Calculated properties

monoclinic hafnium(IV) oxide (P21/c), complex of an oxygen self-interstitial and a titanium-on-hafnium substitution (O_{i}–Ti_{Hf}), charge -1, spin 1/2, about C1 symmetry, nucleus: Hf with 8 O at 2.06 to 2.31 Å, 2.18 Å from the atom with the most spin; r2SCAN on HSE06 geometries (remark: this charge is never the stable one); net spin on the atom (in its Voronoi cell): -0.011 electrons